DFT results

| crystal | space group | functional | hole mass (harmonic mean over directions) [m_e] |
|---|---|---|---|
| RbAu3Te2 | P-3m1 | r2SCAN | 0.528 |
| rhombohedral HgBe4STe4 | R3m, #160 | r2SCAN+D3(BJ) | 0.366 |